Calculated properties

formula & symmetry & system & theory & theoretical smallest direct gap [eV] & experiment \\
\hline
ZnO & Pbca & (010) surface, 9.6 Å film & HSEsol & 2.836 & bulk ZnO (hexagonal, P63mc): band gap = 3.3 eV \\